compound & system & functional & remark & length of its H-F bond to the surface or its ligands (before the kick) [Å] & QTAIM charge of the kicked H atom prior to the kick [e] & average QTAIM charge of the F atoms directly bonded to it before the impulse [e] \\
\hline
amorphous SiO$_{2}$ bearing free OH, reconstructed and then loaded with 5.5 HF per square nanometre & recoil ejection of H from the surface, kick along the outward normal to the H atom and not to its ligands, which has 1 H-F bond to the surface or its ligands and lies 2.42 Å below the highest atom, 1.45 nm² cell at 0 K & DFT (r2SCAN) & a learned potential made the glass & 0.980 & 0.78 & -0.85 \\